Task: estimate the PBEsol result for a neutral Ti-on-Pd antisite (site 3 of 5) in ZrTiPd14 [P4/mmm] (32-atom cell).
Answer: density of states within about 0.4 eV of the Fermi energy 0.832 states/eV per atom

Q: What does r2SCAN give for an Al_Cu center in velikite (Cu2HgSnS4) (25% Al)?
A: The cell parameter a is 5.579 Å, the c lattice constant is 11.55 Å, the mean dopant–neighbour distance over the 4 closest atoms is 2.287 Å and the change in average atomic volume is 5.362 %.